DFT results

crystal & symmetry & case & functional & remark & specific surface energy [J m⁻²] \\
\hline
hexagonal LiTaO2 & P6_3/mmc & (11-20) slab, slab thickness = 5.8 Å & DFT-PBEsol & - & 2.39 \\
CsBaIrH6 & F-43m & (110) surface, 8.8 Å film & rSCAN & doubtful: it includes the strain energy of another functional's geometry & 0.27 \\